formula, symmetry, case, method, result, measured
Bi3ScS6, P21/m, no spin, r2SCAN, cell volume per atom 23.6 Å3/atom, -
rock-salt-derived NbMg2N3, C2/m, -, PBEsol, theoretical density 4.92 g cm⁻³; energy above the lowest-energy combination of other phases -111 meV per atom, -
Ga5As3Te3, Cm, -, r2SCAN+rVV10, heat of formation -0.38 eV per atom, -
Al2TeO6, P42/mnm, -, "r2SCAN, for its lowest face", E_surf 1.52 J m⁻²; ionisation potential (IP) of the facet 7.43 eV, -
K2BaSnTe4, I-42m, -, HSE06, calculated smallest valence-to-conduction band separation at the same k-point 1.57 eV, -
TiNi6Zn intermetallic, Cmmm, -, r2SCAN, maximum local magnetic moment 0.50 μB; spontaneous magnetization 0.21 T; absolute spin polarisation at the Fermi level 61 %; E(lowest non-FM order) − E(FM) 5 meV per magnetic atom, -
Zr3Cu2Zn intermetallic, Fd-3m, (331) face, r2SCAN, surface formation energy 1.83 J m⁻², -
Rb2GeTe5, I4/mcm, -, HSE06, calculated energy gap 0.76 eV, -
Ba3AlAs3 (barium aluminum arsenide), Cmce, -, r2SCAN+rVV10, theoretical density 4.86 g cm⁻³; energy above the lowest-energy combination of other phases -43 meV per atom; E_coh 4.09 eV per atom, "density 4.87 g/cm³ (orthorhombic, 200 K, from X-ray cell)"
terbium oxyhydroxide, P21/m, -, rev-vdW-DF2, theoretical density 7.10 g cm⁻³; energy above the lowest-energy combination of other phases 10 meV per atom, density 6980 kg/m³ (monoclinic)
MgTeO4, P2/c, (010) face, r2SCAN, surface formation energy 0.95 J m⁻², -
Sc31CrAg32 intermetallic, Im-3m, -, r2SCAN, maximum local magnetic moment 4.00 μB; spontaneous magnetization 0.03 T; absolute spin polarisation at the Fermi level 2 %; E(lowest non-FM order) − E(FM) 12 meV per magnetic atom, -